DFT results

compound, symmetry, case, theory, remark, result
LaAsO4, I41/a, "(101) surface, ending in La over O, from the bulk band edges", hybrid DFT (HSE06), -, ionization potential (IP) 6.7 eV
Y3Ga5O12, Ia-3d, interstitial Ga, hybrid DFT (HSE06), further charges may be stable, transition level ε(1+/3+) measured from the VBM 3.99 eV; transition level ε(1+/3+) measured down from the CBM 1.36 eV; transition level ε(0/1+) measured from the VBM 5.32 eV; transition level ε(0/1+) measured down from the CBM 0.03 eV
CuSnSbS4, Imma, "(011) face, terminated by a half-occupied layer of Sn, with Cu beneath", DFT (r2SCAN), -, surface energy per unit area 0.2 J m⁻²
LSO, P21/c, "oxygen monovacancy (VO), 4e (0.4, 0.7, 0.5)", r2SCAN with HSE06 band edges, further charges may be stable, transition level ε(0/2+) measured from the VBM 3.39 eV; transition level ε(0/2+) measured down from the CBM 2.95 eV